Calculated properties

formula & symmetry & system & theory & remark & surface energy [J/m²] & experimental value \\
\hline
Hf3TaN4(100) surface & Pm-3m & - & r²SCAN & - & 1.6 & - \\
Sc6GeS3(10-3) surface & P21/m & - & r²SCAN & - & 1.1 & - \\
PbMgO3(01-12) surface & R-3 & - & r²SCAN & - & 1.2 & - \\
AgGa15Ge4Sb8Te4(51-1) surface & Cm & - & r2SCAN+rVV10 & - & 0.7 & - \\
Cs4K2Au(103) surface & I4/mmm & - & r²SCAN & perhaps lowered by a distortion & 0.1 & - \\
CaAgGe(10-11) surface & P-62m & - & r²SCAN & - & 0.9 & - \\
HgGa4As4Se(11-20) surface & R3m & - & r²SCAN & - & 0.6 & - \\
CaSc5Pd6(010) surface & Cmmm & - & r²SCAN & - & 1.1 & - \\
KPt3Ga2(20-21) surface & P6/mmm & - & r²SCAN & - & 1.1 & - \\
Lu17Al6WO36(101) surface & P1 & - & r²SCAN & may be polar & 1.6 & - \\
ramsdellite-type TiO2(001) surface & - & - & r2SCAN+rVV10 & - & 0.8 & TiO2 (rutile, P42/mnm): mean surface energy = 2.2 J/m² (calorimetry) \\
β-NaFeO2-type MgSnN2(210) surface & - & - & r2SCAN+rVV10 & may be polar & 2.1 & - \\
Ti2MoGe6(100) surface & C222 & - & r²SCAN & - & 1.5 & - \\
Ba2La2MgTi3O12(10-17) surface & R-3m & - & r²SCAN & - & 1.2 & - \\
V2IrC(20-21) surface & P63/mmc & - & r²SCAN & - & 2.7 & - \\
PdSn7W8O32(10-1) surface & C2 & - & r²SCAN & perhaps lowered by a distortion & 0.7 & - \\
TiPd2Cu & I4/mmm & (001) surface & r²SCAN & - & 2.1 & - \\
Si2BAs(101) surface & I-42d & - & r2SCAN+rVV10 & - & 1.7 & - \\
PrNiSi2(001) surface & Cmcm & no spin & r²SCAN & - & 1.4 & - \\
beta-YAl3(20-25) surface & - & - & GGA-PBEsol & - & 1.4 & - \\
Cu5S4(114) surface & I-42m & - & r²SCAN & - & 0.5 & - \\
Ti5Si3C(10-11) surface & P63/mcm & - & r²SCAN & - & 2.3 & - \\
ilmenite-type NaBiO3(0001) surface & - & - & r2SCAN+rVV10 & - & 0.5 & - \\
AgHg2InS4(11-1) surface & Cm & - & r²SCAN & - & 0.3 & - \\